Formula & Symmetry & System & Functional & Remark & Result \\
\hline
Ag7Cu3 & P4/mmm & (101) surface, 8.5 Å film & r2SCAN+SOC & - & work function 4.22 eV \\
Ag2CuSiS4 & I-4 & - & hybrid DFT (HSE06) & - & density of states within about 0.4 eV of the Fermi level 0.511 states/eV per atom \\
AlPt$_{2}$Ti & P4/mmm, tetragonal & neutral Ti vacancy ($\mathrm{V_{Ti}}$), cell size N$_{atoms}$ = 32 & DFT-LDA & - & density of states within about 0.4 eV of the Fermi level 0.709 states/eV per atom \\
BeMg$_{3}$C$_{4}$N$_{8}$ & I222, orthorhombic & - & DFT (PBEsol) & doubtful & hole mass (harmonic mean over directions) 1.389 m_e \\
Zr$_{4}$N$_{3}$ & C2/m, monoclinic & - & AM05 & - & density of states within about 0.4 eV of the Fermi level 0.372 states/eV per atom \\
ordered InP$_{0.6}$As$_{0.4}$(11$\bar{2}$0) surface & R$\bar{3}$m, rhombohedral & 5.8 Å thick & DFT (r2SCAN) & - & density of states within about 0.2 eV of the Fermi level 0.483 states/eV per atom \\
Fe$_{3}$Ta$_{2}$Ti & P4/mmm, tetragonal & Cu replacing Fe ($\mathrm{Cu_{Fe}}$) (14-fold site), sublattice concentration 1/12 & DFT (PBEsol) & - & substitution energy 0.91 eV \\
tetragonal Cr$_{2}$B & - & Mo replacing Cr ($\mathrm{Mo_{Cr}}$), sublattice concentration 1/16 & hybrid DFT (HSE06) & - & density of states within about 0.4 eV of the Fermi level 0.434 states/eV per atom \\
AgPd$_{6}$Hf & P4/mmm, tetragonal & Au replacing Pd ($\mathrm{Au_{Pd}}$) (next to 4 Ag and 8 Pd), sublattice concentration 1/24 & PET-OMat-S (machine-learned potential) & - & substitution energy -0.25 eV \\
Pt$_{2}$B & P6$_{3}$/mmc, hexagonal & Br replacing B ($\mathrm{Br_{B}}$), sublattice concentration 1/8 & hybrid DFT (HSE06) & - & density of states within about 0.4 eV of the Fermi level 0.288 states/eV per atom \\
Ca5LaN4 & C2/m & (100) surface, 22.7 Å film & DFT (r2SCAN) & - & mean distance to the nearest neighbour 2.425 Å; distance between the film's outermost nuclei 20.27 Å; shortest distance between two atoms 2.368 Å \\
InSbTe$_{2}$ & - & S replacing Te ($\mathrm{S_{Te}}$) (5-fold site) in a sheet, sublattice concentration 1/16 & DFT (r2SCAN) & doubtful: it includes the strain energy of another functional's geometry & substitution energy -0.23 eV \\